DFT results

Calculations on ZnCuKTe2 in I-4m2 with HSE yield a calculated smallest direct gap of 2.04 eV and a calculated SOC-corrected band gap of 1.73 eV. Calculations on UHTe in P-6m2 with Meep, on r²SCAN yield an extinction ratio of the wire grid at 365 nm of 18.9 dB and a 365 nm transmittance as a wire-grid polarizer of 71 %. With r²SCAN, we obtain for SnMn3N antiperovskite (remark: the magnetic order is undecided) a magnetization M of 0.00 μ_B/atom. As measured, SnMn3N (Pm-3m) has a saturation moment per atom of 0.396 μB (perovskite, ferromagnetic, per Mn atom). With BSE on r²SCAN, we obtain for Mg3Nb2O8 in C2/m an oxygen K-edge XANES linear dichroic signal of 2.10 Mb and an E_CBM − E_peak for the first O K-edge XANES peak (BSE) of 1.1 eV. With r²SCAN, we obtain for rutile SnO2 in P42/mnm a ΔHf of -1.87 eV/atom. When SnO2 (P42/mnm) is measured, the formation enthalpy is -580.7 kJ/mol (tetragonal, 298 K). Calculations on Cs5ReO6 in C2/m with r²SCAN yield a principal EFG component Vzz at O of 2.89 10²¹ V/m², an oxygen quadrupole asymmetry parameter of 0.06 and a CQ(¹⁷O) of 1.79 MHz. Calculations on RhV8 in I4/mmm with r²SCAN yield a ΔHf of -0.19 eV/atom. With r²SCAN, we obtain for NiCa8(110) surface in Fm-3m (spin-paired calculation) an E_vac − EF of 2.79 eV.